TaLaO₄ in P4̄m2, No. 115 / HSE06@PBE / theoretical minimum direct band gap: 4.382 eV